* NiSb$_3$O$_6$ in P2/c: r2SCAN+U+rVV10 maximum local magnetic moment 1.66 μ_B, μ$_{0M}$ 0.00 T, energy gain of the FM state over the most stable alternative spin configuration -22 meV per magnetic atom
* IrTiMg$_2$K$_4$O$_6$F$_6$ in I4/mmm: DFT-HSE06 calculated smallest valence-to-conduction band separation at the same k-point 1.85 eV